First-principles data

orthorhombic Co1 Ni2 P2 S2 Zn2 (Amm2) by r2SCAN+rVV10 => ΔH_f -0.63 eV atom⁻¹
monoclinic Mo1 O7 Pt2 (C2), (111) slab by r²SCAN (remark: may be polar) => surface energy σ 1.10 J/m2